Computed values

At the r2SCAN-D4//ωB97X-D3(BJ) level, the gas-phase dissociative electron attachment e⁻ + BMe(NH2)2 → BMe(NH2) + NH2⁻ (remark: not checked against measurements) shows a minimum energy thermochemically required for the reaction at 0 K of 4.59 eV.
At the r2SCAN meta-GGA level, an In atom (neighbours O at 2.06, 2.11, 2.14, 2.14, 2.41 and 2.52 Å; nearest metal Ga at 2.92 Å; 3.45 Å from the defect) at interstitial H (charge 0; as H on metal; nearest metals Ga at 2.2 Å, Ga at 2.9 Å, In at 3.1 Å, Ga at 3.3 Å and Ga at 3.3 Å) in amorphous In-Ga oxide (In:Ga = 1:5) (remark: a learned potential made the glass; the structure isn't a minimum in HSE06; this form is never the stable one in HSE06) shows a site-projected s spin magnetisation (PAW sphere) of 0.000 electrons, a p spin population ρp inside the atom's PAW sphere of 0.000 electrons and a net spin of d character in the atom's projector augmented-wave sphere of 0.000 electrons.
At the r2SCAN meta-GGA level, an O atom (bonded to 1 In, 2 Ga and 1 Zn at 1.84 to 2.26 Å) in amorphous InGaZnO4 generated with a cooling rate of 3 K/ps (quenched sample no. 7, free of defects) (remark: such values missed their lab check; a learned potential made the glass) shows a NQCC C_Q for ¹⁷O of 2.06 MHz and an asymmetry ηQ of the quadrupole coupling tensor of 0.66.
At the r2SCAN + transition-state theory with a kT/h prefactor level, dangling bond on a silicon atom with two Si and one O nearest neighbors, in the vicinity of the Al2O3/Si(001) interface (0.6 Å into the Si from interface 1, the upper (001) face of Si against Al2O3, total charge +1, reaction: Si-H + H on an anion → bare Si + H2) (remark: one path at one site in one model; the same calculation in HSE06 missed its lab check) shows a log10(kf/s⁻¹) with zero-point energy correction at 125 °C of 1.0 and a log10(kf/s⁻¹) with zero-point energy correction at 400 °C of 6.1.
At the DD-r2SCAN level, a Ti interstitial defect (Ti_{i}) in baddeleyite-type HfO2 (spin state with total moment 0 μB for defect charge +2 and 1 μB for defect charge +1) (remark: the spin is unsure; a lower electronic state was found; such values missed their lab check) shows an E_rel (q = +2, from the q = +1 geometry) of 0.89 eV, a Huang–Rhys factor S for relaxation in charge state +2 from the geometry of charge state +1 of 19, an effective phonon energy ħΩ in charge state +2, along the +2/+1 configuration coordinate of 38 meV, an E_rel (q = +1, from the q = +2 geometry) of 0.88 eV, a Huang–Rhys factor S for relaxation in charge state +1 from the geometry of charge state +2 of 19 and an effective phonon energy ħΩ in charge state +1, along the +2/+1 configuration coordinate of 37 meV.
According to RPBE at r2SCAN's lattice, the Te-O pair (Te_{Si}–O_{i}) in diamond cubic Si (Fd-3m, no. 227) (charge +2, C1 but nearly Cs symmetry, local vibrational mode: the highest of 2, an asymmetric Si-O-Si stretch) has a harmonic vibrational frequency (64-site supercell, single k-point) of 1065 1/cm.
According to PBE0-D3(BJ)//ωB97X-D3(BJ), electron-impact ion-pair formation from gas-phase RhBr2 giving RhBr⁺ and Br⁻ (remark: not checked against measurements) has a minimum energy thermochemically required for the reaction at 0 K of 8.06 eV.
According to PBEsol on r2SCAN geometries, Al on Ru's site in amorphous Ru50Zr50 (mean over sites) (remark: not checked against measurements; a learned potential made the glass; some hops differ from the host atom's; sites were chosen for an easy hop of the host's atom) has a solute–vacancy binding energy for an adjacent Ru vacancy (positive = attraction) of -0.23 eV.
At the PBE0-D3(BJ) level, gaseous YH3 shows a r(Y-H) between the central atom and the ligand of 1.976 Å, an IAO atomic charge at the Y centre of 1.27 e and a Bader partial charge on the Y centre of 2.02 e.
According to r2SCAN ΔSCF on r2SCAN+rVV10 geometries, an O atom (bonded to O and Si of the surface) of reacted atomic O (turned into HO2 (with OH from the slab, on Si)) on low-cristobalite SiO2 (101) facet terminated by single silanols at 4.9/nm² (coverage = 0.61/nm2) (remark: its lab check passed, but had no case like this; other products may be lower; less sure, as electrons probably drifted into a level that the hole pulls down) has an O 1s binding energy (referenced to the vacuum level of the adsorbate-free surface, calibrated to one measured line) of 539.23 eV, an O 1s binding energy shift relative to the substrate peak of 1.26 eV and an O 1s XPS shift due to final-state effects, measured from the substrate's own peak of 0.04 eV.
At the DFT (PBEsol) level, the (110) surface of NiSi2 (fluorite structure, unreconstructed, terrace ending in a whole Si-Ni-Si layer, vicinal to (111), lowest-energy edge termination in PBEsol at midway chemical potentials, whose least coordinated atom is Ni with 6 neighbours, stoichiometric) (remark: not checked against measurements) shows a surface energy per unit area of 1.32 J/m2.
At the RPA@PBEsol//r2SCAN+rVV10 level, PH3 adsorbate on dimerized Si0.5Ge0.5(100), 2×1 reconstruction, every dimer atom carrying exactly one H (molecularly adsorbed at 0.82 per nm²) (remark: not checked against measurements; one random arrangement of the alloy) shows a ΔE_ads (negative means binding) of -0.19 eV.